Calculated properties

Compound  System  Theory  Remark  CBM depth below vacuum [eV]
BiSbSeTe2  sheet  DFT (PBE)  doubtful  4.55